Computed values

Compound	Case	Method	Remark	Result
BHOH_ads on ruthenium (0001)	-	rev-vdW-DF2	this method missed its lab check; a bond is so stretched that an adsorbate may be little more than its pieces	formation energy relative to BH₃(g), H₂O(g) and H₂(g) -3.16 eV
CH₃CH₂O adsorbed on the Mo(110) surface precovered with 2.7 × 10^14 CH₂CHCH₂/cm²	1.12 nm² cell	rev-vdW-DF2	this method missed its lab check on clean surfaces	formation energy relative to CH₄(g), H₂O(g) and H₂(g) 0.11 eV; adsorption energy relative to that on the clean surface (positive = destabilized) 0.26 eV
chlorine substituting for oxygen in amorphous InGaZnO₄ generated with a cooling rate of 3 K/ps	at an O site originally bonded to Zn at 1.99 Å, In at 2.03 Å, In at 2.05 Å, Fermi level at the conduction band minimum, against ½Cl2 and ½O2	HISS	a learned potential made the glass; not checked against measurements; one site in one model	energy of formation for charge state +1 1.85 eV